Simulation summary

Within r2SCAN+rVV10, the ligand transfer O* + Htfac → O-H* + tfac* (tfac = trifluoroacetylacetonate), which hands tfac to a top Si atom (originally bonded to 4 O) on amorphous SiO2 containing 1.4 free OH per nm² (lateral cell area of 1.45 nm²) (remark: one patch of a glass that a learned potential made; the site is in a strained three-membered ring; the surface is metastable, as it has a lower form) is found to have a ZPE correction to Ea (from the adsorbed state) of -0.02 eV, a difference in zero-point vibrational energy between the transition state and the separated reactants of -0.01 eV and a change in zero-point energy on adsorption, before reaction of 0.01 eV.

Within r2SCAN+rVV10, the reaction Si2H6(g) → Si2H5* + H* (dissociative adsorption) at two neighbouring top atoms (bare Si and bare Si) on otherwise H-covered Si(111) (1.15 nm² cell) (remark: the saddle may be that of another motion) is found to have a zero-point vibrational contribution to the activation energy out of the adsorbed precursor state of -0.02 eV and a change in the transition-state energy on including ZPE, versus separated reactants of -0.01 eV.